Task: estimate the r²SCAN+rVV10 result for trimethylaluminium adsorbed on a full inhibitor layer of aniline (bound by aniline → C6H6N* + ½ H2; 2.0 per nm²), less one molecule per cell, on clean (110) facet of W (1.48 nm² periodic slab model).
Answer: shortest Al–W distance between the molecule and the surface (Al in the molecule, W in the surface) 2.67 Å and height of the precursor's Al relative to the undisturbed layer's topmost non-H atom -0.2 Å